Computed values

TlSb2 (No. 191) by DFT-LDA => average DOS within approximately ±0.2 eV of the Fermi level 0.494 states/eV per atom
Cu3Al5 (No. 12), at 16 GPa by SevenNet-0 (machine-learned potential) => atomic volume 12.7 Å³ per atom
Mg8Ag6AlGa (I4/mmm) by DFT (PBEsol) => average DOS within approximately ±0.4 eV of the Fermi level 0.300 states/eV per atom
BaHSI (No. 186) by LAK (remark: doubtful) => orientationally averaged effective hole mass (harmonic average) 4.013 m0
Ti2MnF9 (No. 164) by CHGNet 0.3.0 (machine-learned potential) => K0 78 GPa
MgSnS3 (No. 148) by rev-vdW-DF2 => orientationally averaged effective hole mass (harmonic average) 0.808 m0
Ni2AuAgSb4 (No. 10) by DFT (PBEsol) => average DOS within approximately ±0.2 eV of the Fermi level 0.375 states/eV per atom, isotropic shear modulus μ (Hill approximation) 31.22 GPa, E_Hill 85.06 GPa, Poisson's ratio νH in the Hill approximation 0.362, aggregate compressional wave velocity VP 3.905 km/s, speed of sound (shear waves, polycrystal) 1.816 km/s
SrMnPb (No. 129) by SevenNet-0 (machine-learned potential) (remark: not the ground state) => minimum optical phonon frequency ω_min at the Γ point (imaginary modes negative) 38.46 1/cm
Mg6SeS2Te3 (No. 157), +1% biaxial strain in the (0001) plane, other dimensions held by TASK (remark: doubtful) => orientationally averaged effective hole mass (harmonic average) 0.603 m0
MnTiF6 (No. 225) by WC => net magnetic moment μ 0.62 μ_B/atom
LiSr2AgP2 (No. 187) by AM05 => calculated electronic band gap 0.60 eV
Mg3SiS2F6 (No. 164) by HSE06+D3 => calculated electronic band gap 4.93 eV
Sn2Ge5Se7 (R-3m) by DFT (r2SCAN) => E_form -0.21 eV atom⁻¹
NaAg2AlF6 (Fm-3m), at 6 GPa by DFT (r2SCAN) (remark: doubtful: two programs disagree under PBEsol) => orientationally averaged effective hole mass (harmonic average) 2.870 m0
Sc3TeS2 (P-3m1), -2.25% biaxial strain in the (0001) plane by r2SCAN+D3(BJ) => atomic volume 21.7 Å³ per atom
ε-FeSi by DFT (PBEsol) (remark: doubtful: two programs disagree under PBEsol) => 589 nm extinction coefficient 2.097
Mo7Ru (No. 229) by MACE-MPA-0 (machine-learned potential) => K0 292 GPa
CuZnO2 (No. 156), +2% uniaxial strain along [1-100], other dimensions held by DFT (PBEsol) => average DOS within approximately ±0.2 eV of the Fermi level 0.706 states/eV per atom, Fermi velocity averaged over the Fermi surface 2.088 10⁵ m/s, E(ε) − E(0) 1.932 meV per atom
Ag4IrNiAl6 (No. 99) by DFT (PBEsol) => atomic volume 14.9 Å³ per atom
Al5PAs4 (No. 166), +3.6% uniaxial strain along [0001], other dimensions held by hybrid DFT (HSE06) => calculated electronic band gap 0.00 eV
NiO (No. 225) by rev-vdW-DF2 => K0 169 GPa [experiment: bulk modulus = 195 GPa (bunsenite, adiabatic, compression data refitted with Birch-Murnaghan equation)]
Sc2GeO5 (No. 15) by DFT (r2SCAN) => unit-cell parameter a 10.92 Å, unit-cell parameter b 10.49 Å, c lattice constant 10.65 Å, mass per unit volume 3.968 g/cm^3, mean nearest-neighbour (NN) spacing 1.866 Å, conventional unit-cell parameter β 93.47 deg
TiNb4C4 (No. 87) by PET-MAD-S 1.6 (machine-learned potential) => atomic volume 12.3 Å³ per atom
Ti7C2N5 (No. 12) by DFT (r2SCAN) => average DOS within approximately ±0.4 eV of the Fermi level 0.369 states/eV per atom
Kr (Im-3m) by r2SCAN+D3(BJ)-ATM+SOC => total energy relative to the hexagonal close-packed (A3) phase 5.98 meV per atom
W3VSe8 (No. 187), -1.6% biaxial strain in the (10-10) plane by r2SCAN+D3(BJ) => calculated electronic band gap 0.00 eV
CaSnCl6 (P312) by DFT (PBEsol) => mass per unit volume 2.977 g/cm^3, mean nearest-neighbour (NN) spacing 2.489 Å, unit-cell parameter a 6.335 Å, c lattice constant 5.962 Å, avg. NN distance at the Ca site (6 neighbors) 2.742 Å
IrBiTe (Pmn21) by MACE-MPA-0 (machine-learned potential) => E_form -0.24 eV atom⁻¹
Ge6Se5Te (C2/m), +0.5% uniaxial strain along [010] by DFT (r2SCAN) => longest Ge bond length in the first coordination shell 3.168 Å, mean transverse strain ε_trans -0.171 %
ScPtCo2 (No. 123) by DFT (PBEsol) (remark: doubtful: it relaxed to a cell whose proportions differ from the given one's by over 8%) => minimum optical phonon frequency ω_min at the Γ point (imaginary modes negative) 124.3 1/cm
cotunnite (PbCl2) by DFT (PBEsol) => orientationally averaged effective hole mass (harmonic average) 1.653 m0
ZnRh7 (Fm-3m) by GFN1-xTB (tight binding) => atomic volume 14.1 Å³ per atom